Computed values

[DFT-PBEsol] Mg2CdZnO4 (space group P-42m) (remark: without LO-TO splitting): highest zone-center phonon = 519 cm-1
[PBE0] Al2 B6 N5 P3 (space group P3m1): calculated band gap = 1.7 eV
[DFT-HSE06] Co1 Ni4 Pd3 (space group P4/mmm) (remark: doubtful: the cell isn't fully relaxed): formation energy = -0.2 eV/atom
[SevenNet-0 (machine-learned potential)] Al1 Ge1 P1 (space group R3m): shear modulus (Hill average) = 26.96 GPa, Young's modulus (Hill average) = 72.28 GPa, elastic constant C11 = 111.0 GPa, elastic constant C12 = 57.77 GPa, elastic constant C13 = 52.27 GPa, elastic constant C33 = 133.8 GPa
[SevenNet-0 (machine-learned potential)] Br2 H1 K1 (space group I4/mcm): volume = 30 Å³/atom
[PET-MAD-S 1.6 (machine-learned potential)] Ir1 P1 Zr1 (space group P6̄2m): volume = 15 Å³/atom
[DFT-r2SCAN] Ca1 Ni1 Sn3 (space group I4mm): volume = 24 Å³/atom
[DFT (LDA)] Cu1 Ni1 Ta1 (space group P6̄m2): density of states within about 0.2 eV of the Fermi level = 0.648 states/eV per atom, mean Fermi velocity = 4.604 10⁵ m/s
[DFT-HSE06] LaGaSe2 (space group Pmn21) (remark: without LO-TO splitting): highest zone-center phonon = 236 cm-1
[r2SCAN+rVV10] FeCoPt2Ni4 (space group C222): magnetic moment = 1.1 μB/atom
[r2SCAN+D3(BJ)] CaO4Br2 (space group Ccce), on the lattice of SrO4Br2: lowest optical phonon at the zone centre (negative if imaginary) = 72.62 cm⁻¹
[DFT-r2SCAN] As1 Au1 Sn1 (space group P3m1): density of states within about 0.2 eV of the Fermi level = 0.460 states/eV per atom
[rVV10] S8 Sn1 Ti1 V2 (space group P2/m): volume = 20 Å³/atom
[DFT-PBEsol] InPO4 (space group I41/amd): static dielectric constant = 10
[SevenNet-0 (machine-learned potential)] C2 Cu1 Ga1 Hf4 (space group P6̄m2): elastic constant C44 = 53.56 GPa, Poisson's ratio (Hill average) = 0.314
[DFT-r2SCAN] O4 Pt1 Zn2 (space group Cmmm): calculated band gap = 1.9 eV